DFT results

| crystal | system | theory | remark | min E_seg vs. substitutional solute in bulk MoSi₂ (E_seg < 0: segregation favored) [eV] |
|---|---|---|---|---|
| S replacing Si at the coincidence heterointerface of the tetragonal polymorph of MoSi₂, (110) face, and the N-terminated (111) face of TiN | solute coverage 1 atom per 0.71 nm², 4:9 coincidence cell, 0.1° rotation, TiN strained 0.9% and 0.6% | RPBE | not checked against measurements; an idealized interface, with no sites tried inside the TiN | -1.57 |
| Co substituting for Mo at the coincidence interface of tetragonal MoSi2(110) with Si-terminated 3C-SiC(111) | one solute atom per 0.71 nm², matched at 4:9 surface cells, rotated by 0.1°, SiC strained by -2% and -2.3% | PBEsol | not checked against measurements; an idealized interface, with no sites tried inside the SiC | -2.04 |